AlFeSi (I4mm, tetragonal) was studied in r2SCAN, where its mean imaginary dielectric constant ε₂ due to interband transitions at wavelengths of 800 to 2500 nm equals 10.
Nb6Ru5Cu (Immm) was studied in r2SCAN, where its mean imaginary dielectric constant ε₂ due to interband transitions at wavelengths of 800 to 2500 nm equals 52.
Within r2SCAN, Au4Cu5Zn (C2/m, monoclinic) is found to have a mean imaginary dielectric constant ε₂ due to interband transitions at wavelengths of 800 to 2500 nm of 17.
Within r²SCAN+rVV10, YMg2Bi2 (P-3m1) is found to have a mean imaginary dielectric constant ε₂ due to interband transitions at wavelengths of 800 to 2500 nm of 7.3.
AgAu4Cu3 (Pmma, orthorhombic) was studied in r2SCAN, where its mean imaginary dielectric constant ε₂ due to interband transitions at wavelengths of 800 to 2500 nm equals 20.
Within r2SCAN, CaCuP2Pd (I-4m2, tetragonal) is found to have a mean imaginary dielectric constant ε₂ due to interband transitions at wavelengths of 800 to 2500 nm of 7.0.
Cu2RuSc3 (P4/mmm, tetragonal) was studied in r2SCAN, where its mean imaginary dielectric constant ε₂ due to interband transitions at wavelengths of 800 to 2500 nm equals 19.
Al9Sc2Ti (P4/mmm, tetragonal) was studied in r2SCAN, where its mean imaginary dielectric constant ε₂ due to interband transitions at wavelengths of 800 to 2500 nm equals 25.
Co3Si4 (Pnma) was studied in r2SCAN, where its mean imaginary dielectric constant ε₂ due to interband transitions at wavelengths of 800 to 2500 nm equals 11.
MoCoB3 (Cmcm) was studied in r2SCAN, where its mean imaginary dielectric constant ε₂ due to interband transitions at wavelengths of 800 to 2500 nm equals 46.
Within r2SCAN, AmPt (Cmcm, orthorhombic) is found to have a mean imaginary dielectric constant ε₂ due to interband transitions at wavelengths of 800 to 2500 nm of 27.
Within r2SCAN, Ca2CuGeSi2 (Fmmm, orthorhombic) is found to have a mean imaginary dielectric constant ε₂ due to interband transitions at wavelengths of 800 to 2500 nm of 13.
Rh2Sn4Y3 (C2/m, monoclinic) was studied in r2SCAN, where its mean imaginary dielectric constant ε₂ due to interband transitions at wavelengths of 800 to 2500 nm equals 28.
Within r2SCAN, AsSc4Se2Te (P2/m, monoclinic) is found to have a mean imaginary dielectric constant ε₂ due to interband transitions at wavelengths of 800 to 2500 nm of 11.
B4La2Rh4Ru (Fmmm, orthorhombic) was studied in r2SCAN, where its mean imaginary dielectric constant ε₂ due to interband transitions at wavelengths of 800 to 2500 nm equals 31.
La3Pd4Ge4 (Immm) was studied in r2SCAN, where its mean imaginary dielectric constant ε₂ due to interband transitions at wavelengths of 800 to 2500 nm equals 32.